Calculated properties

HSE06 run on TaRh (space group P4/mmm) finished: lowest zone-center optical phonon frequency (negative if imaginary) = 137.7 cm^-1
GFN1-xTB (tight binding) run on Sn4SiGe3 (space group Pmm2), +2.25% shear strain between [001] and [100] finished: lowest zone-center optical phonon frequency (negative if imaginary) = 14.76 cm^-1
PET-OMat-S (machine-learned potential) run on ordered Cr3Al0.5Ga0.5N (space group Fm-3m) finished: lowest zone-center optical phonon frequency (negative if imaginary) = 99.03 cm^-1
r2SCAN run on Co2AlSi (space group Fm-3m), (110)-plane biaxial strain: +1.6%, cell clamped out of plane finished: lowest zone-center optical phonon frequency (negative if imaginary) = 230.1 cm^-1
PBEsol run on RhPt3Zn4 (space group P4/mmm), applied [100]–[001] shear of +3% finished: lowest zone-center optical phonon frequency (negative if imaginary) = 68.67 cm^-1
PBEsol run on Mg4TaVAs6 (space group Cm) finished: lowest zone-center optical phonon frequency (negative if imaginary) = 30.23 cm^-1
LDA run on PbSe2 (space group Pa-3), under biaxial strain of -1.2% in the (111) plane finished: lowest zone-center optical phonon frequency (negative if imaginary) = 17.28 cm^-1
PBEsol run on KGeO6I (space group P312), +2.4% uniaxial strain along [1-100] finished: lowest zone-center optical phonon frequency (negative if imaginary) = 101.5 cm^-1, relative permittivity εr (electronic contribution, averaged over directions) = 3.166, n∞ (orientational average) = 1.779
r2SCAN run on Rb2NaNbSe4 (space group I-42m) finished: lowest zone-center optical phonon frequency (negative if imaginary) = 43.34 cm^-1
PBEsol+D3 run on PH2F3 (space group Cmcm), 1.5 GPa finished: lowest zone-center optical phonon frequency (negative if imaginary) = -31.45 cm^-1
PBEsol run on LaScRhSi2 (space group I-4m2) finished: lowest zone-center optical phonon frequency (negative if imaginary) = 125.3 cm^-1, phonon contribution to the basal-plane electrical resistivity at 300 K = 52.63 uOhm cm, c-axis ρe-ph at 300 K = 86.03 uOhm cm, electron-phonon coupling strength λ = 0.428, electronic mean free path ℓ at 300 K = 4.346 nm
SevenNet-l3i5 (machine-learned potential) run on Mg2NiN2 (space group C2/m) finished: lowest zone-center optical phonon frequency (negative if imaginary) = 119.4 cm^-1